First-principles data

TaNbW8Mo2 (Cm) by rSCAN (remark: doubtful: it includes the strain energy of another functional's geometry) → ΔH_f -0.1 eV atom⁻¹
Bi2 Ca2 Cs1 Rb1 (P4mm, #99) by HSE06 hybrid DFT → ΔH_f -0.8 eV atom⁻¹
Mg1 Mn4 Nb1 (F-43m, #216) by DFT-LDA (remark: doubtful) → ΔH_f -0.1 eV atom⁻¹
ordered MnS0.75Se0.25 (Cm, #8) by r2SCAN meta-GGA (remark: not the ground state) → ΔH_f -1.0 eV atom⁻¹
Al1 Cu1 Y2 (P4/mmm, #123) by DFT-LDA → ΔH_f -0.3 eV atom⁻¹
CsInSe2 (C2/c) by DFT (PBEsol) → ΔH_f -0.9 eV atom⁻¹
In1 O4 V1 (F-43m, #216) by LAK → ΔH_f -2.2 eV atom⁻¹
Al1 Rh2 Sc1 (Fm-3m, #225) by r2SCAN meta-GGA → ΔH_f -1.2 eV atom⁻¹
As1 P1 Sn1 Zn1 (R3m, #160) by DFT-LDA → ΔH_f -0.1 eV atom⁻¹
Sr4S2BrCl3 (Cm) by r2SCAN meta-GGA → ΔH_f -2.6 eV atom⁻¹
S1 Te1 Ti1 (Cm, #8) by rVV10 → ΔH_f -0.9 eV atom⁻¹
TaPtCuZn (F-43m) by PET-OMAD-S (machine-learned potential) → ΔH_f -0.3 eV atom⁻¹
La1 Si2 Y1 (Amm2, #38) by DFT-LDA → ΔH_f -0.8 eV atom⁻¹
Mg1 S3 Zn2 (P3m1, #156) by DFT (PBEsol) → ΔH_f -1.0 eV atom⁻¹
Ti2CS (R3m) by RPA@r²SCAN → ΔH_f -1.4 eV atom⁻¹
Mg1 Pd2 Pt2 (Immm, #71) by r²SCAN+D3(BJ) → ΔH_f -0.4 eV atom⁻¹